Calculations on Re_Zn in inverse spinel dizinc stannate in P4₁22 (on the 4a site with 6 O neighbours at a mean 2.13 Å) with DD-RSH-CAM yield a distance from the Re atom to its nearest neighbour, O (charge +2) of 2.00 Å, a displacement of the Re atom from the lattice site (charge +2) of 0.08 Å, a distance from the Re atom to its nearest neighbour, O (charge +1) of 2.06 Å and a displacement of the Re atom from the lattice site (charge +1) of 0.10 Å.